| crystal | symmetry | method | remark | Pb₄MgS₃Se₂–Pb₄MgTe₃Se₂ mixing energy (I4mm endmembers as reference) [meV atom⁻¹] |
|---|---|---|---|---|
| Pb8Mg2Te5SSe4 | Amm2 | WC | doubtful: it includes the strain energy of another functional's geometry | 19.50 |